{"formula": "the 180° domain wall on (010) in polar orthorhombic (Pca21) ZrO2", "case": "with the tetragonal pattern reversed and the polar layers shifted by half a cell, at -3% biaxial strain across the polar axis", "xc": "r2SCAN+rVV10", "remark": "not checked against measurements", "polarisation change across the wall, with oxygen remaining in its cation tetrahedron [μC cm⁻²]": 128.5, "expansion normal to the domain wall [pm]": 6}
{"formula": "180° ferroelectric domain wall parallel to (010) in the polar orthorhombic (Pca2_1) phase of HfO2", "case": "with the tetragonal pattern reversed and the polar layers shifted by half a cell, at -3% biaxial strain across the polar axis", "xc": "r2SCAN+rVV10", "remark": "not checked against measurements", "polarisation change across the wall, with oxygen remaining in its cation tetrahedron [μC cm⁻²]": 126.9, "expansion normal to the domain wall [pm]": 6}
{"formula": "w-CuI with a 180° domain wall on (21-30)", "case": "IDB* wall with one kink per 2.5 unit cells, moving by kink propagation", "xc": "r2SCAN+rVV10", "remark": "not checked against measurements", "polarization change across the domain wall [μC cm⁻²]": 53.3}
{"formula": "180° ferroelectric domain wall parallel to (110) in the polar orthorhombic (Pca2_1) phase of Hf0.5Zr0.5O2", "case": "a twin that exchanges a and b, by the operation (b,-a,-c), cations ordered in planes that alternate along c", "xc": "DFT (r2SCAN)", "remark": "not checked against measurements", "polarisation change across the wall, with oxygen remaining in its cation tetrahedron [μC cm⁻²]": 103.7}